First-principles data

[r2SCAN] Hf3ZrSb2P2 (P3m1): shortest Hf–P distance = 2.57 Å, shortest Zr–P distance = 2.60 Å, shortest Hf–Sb distance = 2.93 Å
[r2SCAN] Ba3Ge4Si2 (C2/m, No. 12): shortest Ge–Si distance = 2.44 Å, shortest Ba–Ge distance = 3.31 Å, shortest Ba–Si distance = 3.34 Å
[r2SCAN+rVV10] Rb4CePa3S12 (Im-3m, No. 229): shortest Pa–S distance = 2.58 Å, shortest Ce–S distance = 2.68 Å, shortest Rb–S distance = 3.72 Å
[r2SCAN] BaPdSn2 (Cmcm): shortest Pd–Sn distance = 2.70 Å, shortest Ba–Sn distance = 3.63 Å
[r2SCAN] Mg2AgZn (Pmmm, No. 47): shortest Mg–Zn distance = 2.83 Å, shortest Mg–Ag distance = 2.85 Å
[r2SCAN] Ti6CoCu (I4/mmm, No. 139): shortest Ti–Co distance = 2.63 Å, shortest Ti–Cu distance = 2.63 Å, nearest-neighbour Ti–Ti distance = 2.85 Å
[r2SCAN+rVV10] C9H8Cl2O (P21/c): shortest C–H distance = 1.08 Å, shortest C–O distance = 1.22 Å, nearest-neighbour C–C distance = 1.38 Å, shortest C–Cl distance = 1.76 Å
[r2SCAN] Ni2Rh6Ga (C2/c, No. 15): shortest Ni–Rh distance = 2.60 Å, shortest Rh–Ga distance = 2.64 Å
[r2SCAN+rVV10] SnO (I4/m, No. 87): shortest Sn–O distance = 2.10 Å
[r2SCAN] CaYbNi4Ge2 (P-6m2): shortest Ni–Ge distance = 2.37 Å, shortest Yb–Ni distance = 2.75 Å, shortest Ca–Ni distance = 2.86 Å
[r2SCAN+U+rVV10] Mn3In4Cl10 (I4/mmm, No. 139): shortest Mn–Cl distance = 2.47 Å, shortest In–Cl distance = 3.07 Å
[r2SCAN] Mn3Fe (Cmmm): nearest-neighbour Fe–Fe distance = 2.67 Å, nearest-neighbour Mn–Mn distance = 2.67 Å
[r2SCAN] Cu2FeSn3S8 (R-3m, No. 166): shortest Cu–S distance = 2.30 Å, shortest Fe–S distance = 2.50 Å, shortest Sn–S distance = 2.57 Å
[r2SCAN] Ti12In3Al (P4/mmm, No. 123): shortest Ti–Al distance = 2.86 Å, nearest-neighbour Ti–Ti distance = 2.86 Å, shortest Ti–In distance = 2.97 Å
[r2SCAN] LaPd4Zn8 (I4/mmm, No. 139): shortest Pd–Zn distance = 2.59 Å, nearest-neighbour Zn–Zn distance = 2.59 Å, shortest La–Zn distance = 3.10 Å
[r2SCAN+rVV10] K3Ac2PuS6 (C2/m, No. 12): shortest Pu–S distance = 2.84 Å, shortest Ac–S distance = 2.99 Å, shortest K–S distance = 3.20 Å
[r2SCAN] Mg3PdPt12 (P4/mmm, No. 123): shortest Mg–Pt distance = 2.77 Å, shortest Pd–Pt distance = 2.77 Å, nearest-neighbour Pt–Pt distance = 2.77 Å
[r2SCAN] RbHgF2 (Pm, No. 6): shortest Hg–F distance = 2.10 Å, shortest Rb–F distance = 2.69 Å
[r2SCAN] EuAl (Pmmn): nearest-neighbour Al–Al distance = 2.70 Å, shortest Eu–Al distance = 3.21 Å
[r2SCAN] La2CeNpN4 (P2/m, No. 10): shortest Np–N distance = 2.43 Å, shortest Ce–N distance = 2.51 Å, shortest La–N distance = 2.63 Å
[r2SCAN+rVV10] Na6MgBr6Cl2 (Fm-3m, No. 225): shortest Mg–Br distance = 2.70 Å, shortest Na–Cl distance = 2.88 Å
[r2SCAN] cubic Rb2GeF6: shortest Ge–F distance = 1.81 Å, shortest Rb–F distance = 3.03 Å
[r2SCAN] CuCrHfSe4 (Imma): shortest Cu–Se distance = 2.40 Å, shortest Cr–Se distance = 2.58 Å, shortest Hf–Se distance = 2.66 Å
[r2SCAN] K3AmF8 (I4/mmm, No. 139): shortest Am–F distance = 2.18 Å, shortest K–F distance = 2.68 Å
[r2SCAN] Hf3Pt4Bi2Sb2 (I-42m, No. 121): shortest Pt–Sb distance = 2.69 Å, shortest Hf–Pt distance = 2.70 Å, shortest Pt–Bi distance = 2.85 Å
[r2SCAN] Zr6P2S (C2/m, No. 12): shortest Zr–S distance = 2.49 Å, shortest Zr–P distance = 2.68 Å
[r2SCAN] CaSc2Pt3 (P4/mmm, No. 123): shortest Sc–Pt distance = 2.76 Å, shortest Ca–Pt distance = 3.11 Å
[r2SCAN] Hf3ZrPt12 (P4/mmm, No. 123): shortest Hf–Pt distance = 2.83 Å, nearest-neighbour Pt–Pt distance = 2.83 Å, shortest Zr–Pt distance = 2.84 Å
[r2SCAN] CaLa8Ru4 (C2/m): shortest La–Ru distance = 2.73 Å, shortest Ca–La distance = 3.86 Å
[r2SCAN+rVV10] Cu2Sn3Cl8 (C2/m, No. 12): shortest Cu–Cl distance = 2.26 Å, shortest Sn–Cl distance = 2.81 Å
[r2SCAN] LaGaF6 (Fm-3m, No. 225): shortest Ga–F distance = 1.89 Å, shortest La–F distance = 2.33 Å
[r2SCAN+rVV10] NaCu2TaSe4 (P-42m, No. 111): shortest Cu–Se distance = 2.43 Å, shortest Ta–Se distance = 2.43 Å, shortest Na–Se distance = 2.90 Å